Computed values

## V2AuS4 (Imm2, No. 44), (110) facet, 15.3 Å film
r²SCAN results
DOS within ~0.2 eV of E_F: 0.323 states/eV per atom

## LaZnSi (P-6m2, No. 187), (11-20) facet, 16.7 Å film
AM05 results
DOS within ~0.2 eV of E_F: 0.841 states/eV per atom

## HfTaS2Se2 (P2/m, No. 10), sheet, 2 layers
r2SCAN+rVV10 results
DOS within ~0.2 eV of E_F: 0.355 states/eV per atom

## Ca3Mg2Zn2, (100) film, about 11 Å thick (on the ordered crystal's own axes), with Cd for the outermost Mg
GGA-PBEsol results
DOS within ~0.2 eV of E_F: 0.859 states/eV per atom

## ScAuAg, (110) film, about 7 Å thick, with Cu for the outermost Ag
r²SCAN results
DOS within ~0.2 eV of E_F: 0.646 states/eV per atom

## RhPtNiGa (F-43m, No. 216)
N12 results
DOS within ~0.2 eV of E_F: 1.191 states/eV per atom
average electron speed at the Fermi level: 1.865 10⁵ m/s
degree of spin polarisation around E_F: -58.10 %
maximum local spin moment: 0.496 μB

## Ru4CuAl5 (P4/mmm, No. 123), (110) facet, 8.5 Å film
GGA-PBEsol results
DOS within ~0.2 eV of E_F: 0.705 states/eV per atom

## Sc2CoIn (P4/mmm, No. 123), (110) facet, 8.9 Å film
LDA results
DOS within ~0.2 eV of E_F: 0.881 states/eV per atom
maximum local spin moment: 0.001 μB

## Ag4Cu3Al (R3m, No. 160)
GGA-PBEsol results
DOS within ~0.2 eV of E_F: 0.290 states/eV per atom
VRH shear modulus G: 42.20 GPa
Young's modulus (Voigt–Reuss–Hill average): 114.1 GPa
elastic tensor component C11: 196.1 GPa
elastic tensor component C12: 100.4 GPa
elastic tensor component C13: 87.55 GPa

## VCu2 (I4/mmm), (110) surface, 8.8 Å film
r²SCAN results
DOS within ~0.2 eV of E_F: 0.888 states/eV per atom

## Cd4SnS3Te2 (R3m, No. 160)
r2SCAN+SOC results
DOS within ~0.2 eV of E_F: 0.140 states/eV per atom

## Mn4Co3Ni (I4/mmm, No. 139)
r2SCAN+rVV10 results
DOS within ~0.2 eV of E_F: 0.697 states/eV per atom
degree of spin polarisation around E_F: 85.15 %
maximum local spin moment: 3.279 μB

## ZrNiGa (P-62m, No. 189)
vdW-DF2 results
DOS within ~0.2 eV of E_F: 0.440 states/eV per atom

## Mn3Fe2Co (Cmm2, No. 35)
HSE results
remark: doubtful: the run may have ended in a false, metastable or unconverged electronic or spin state
DOS within ~0.2 eV of E_F: 0.429 states/eV per atom
degree of spin polarisation around E_F: -34.17 %
maximum local spin moment: 3.579 μB

## NbRu4CuAl4 (Amm2, No. 38)
HSE results
DOS within ~0.2 eV of E_F: 0.193 states/eV per atom

## Ti2V2W3 (R-3m, No. 166)
r²SCAN results
DOS within ~0.2 eV of E_F: 1.326 states/eV per atom

## La2SbO2 (I4/mmm, No. 139)
vdW-DF-cx results
DOS within ~0.2 eV of E_F: 0.175 states/eV per atom

## MoRu3Si2, (110) film, about 8 Å thick (on the ordered crystal's own axes), with Pt for the outermost Ru
MS1 results
DOS within ~0.2 eV of E_F: 0.533 states/eV per atom

## Ag3Cu (P4/mmm), (110) surface, 4.0 Å film
GGA-PBEsol results
remark: doubtful
DOS within ~0.2 eV of E_F: 0.277 states/eV per atom

## MgLaAgIn (F-43m, No. 216), (110) facet, 5.1 Å film
GGA-PBEsol results
DOS within ~0.2 eV of E_F: 1.106 states/eV per atom

## CoPd (R-3m), (0001) surface, 8.4 Å film
GGA-PBEsol results
DOS within ~0.2 eV of E_F: 1.073 states/eV per atom
degree of spin polarisation around E_F: -59.27 %
maximum local spin moment: 1.883 μB

## BaInGe (P3m1), (11-20) surface, 9.1 Å film
r²SCAN results
DOS within ~0.2 eV of E_F: 0.587 states/eV per atom

## Ti5AlSn2 (I4/mcm, No. 140), (100) facet, 10.5 Å film
MGGAC results
DOS within ~0.2 eV of E_F: 1.265 states/eV per atom

## Y2Ge3 (Immm, No. 71), (001) facet, 8.3 Å film
HSE results
DOS within ~0.2 eV of E_F: 0.452 states/eV per atom

## CrCo5Al4 (P4/mmm), (110) surface, 8.0 Å film
GGA-PBEsol results
DOS within ~0.2 eV of E_F: 0.873 states/eV per atom
degree of spin polarisation around E_F: 33.55 %
maximum local spin moment: 1.823 μB

## CaPtP (P-6m2, No. 187)
HSE results
DOS within ~0.2 eV of E_F: 0.314 states/eV per atom
average electron speed at the Fermi level: 8.703 10⁵ m/s

## FePt2Au (R-3m, No. 166)
GGA-PBEsol results
DOS within ~0.2 eV of E_F: 0.646 states/eV per atom
average electron speed at the Fermi level: 5.703 10⁵ m/s
degree of spin polarisation around E_F: -36.84 %
VRH shear modulus G: 65.33 GPa
Young's modulus (Voigt–Reuss–Hill average): 178.6 GPa
elastic tensor component C11: 368.1 GPa

## PtAg (R-3m, No. 166)
r2SCAN+rVV10 results
DOS within ~0.2 eV of E_F: 0.611 states/eV per atom
average electron speed at the Fermi level: 5.845 10⁵ m/s

## RuPt2Ni2Al5 (P4mm), (110) surface, 4.2 Å film
r2SCAN+rVV10 results
DOS within ~0.2 eV of E_F: 0.511 states/eV per atom

## Pd3Te (I-4, No. 82), (110) facet, 14.4 Å film
HSE results
DOS within ~0.2 eV of E_F: 0.277 states/eV per atom

## Sc2CoGa, (110) film, about 9 Å thick, with Cu for the outermost Ga
HSE results
DOS within ~0.2 eV of E_F: 0.678 states/eV per atom

## Ni3GeSi (P-6m2, No. 187), (11-20) facet, 9.5 Å film
r²SCAN results
DOS within ~0.2 eV of E_F: 0.564 states/eV per atom